{"compound": "fluorinated monoclinic HfO2(-111) surface (18.3 F/nm²)", "system": "intact adsorbed MoOCl4, coverage 0.76 per nm²", "method": "r²SCAN on r²SCAN+rVV10 geometries", "remark": "the surface is metastable, as it has a lower form", "adsorbate-induced vacuum level shift relative to the adsorbate-free surface [eV]": 0.25}